* bare Ir(111) surface, ordered monolayer of the carboxylic acid C7H5F9O2 (R-COOH → RCOO* + ½ H2, R = 1H,1H,2H,2H-perfluorohexyl), 2.24 × 10¹⁴ molecules/cm², 1 per cell: rev-vdW-DF2 (remark: not checked against measurements) Φ_bare 5.79 eV
* bare Al(111) surface, ordered monolayer of the carboxylic acid C13H23F3O2 (R-COOH → RCOO* + ½ H2, R = 12,12,12-trifluorododecyl), 4.15 × 10¹⁴ molecules/cm², 2 per cell: rev-vdW-DF2 (remark: not checked against measurements) Φ_bare 4.23 eV